Simulation summary

Formula  Space group  Method  Cell volume per atom [Å³ per atom]
CsCeSiSe4  P212121  r2SCAN meta-GGA  32.2
TiOF  #123  r2SCAN+rVV10  10.6